DFT results

AlH₂(acac)* on Ir(111), acac: acetylacetonate by rev-vdW-DF2 (remark: this method missed its lab check; a bond is so stretched that an adsorbate may be little more than its pieces) => adsorbate binding energy (negative = attractive) -3.81 eV, reaction energy to form it from solid aluminum and gaseous CH₄, H₂O and H₂ 0.43 eV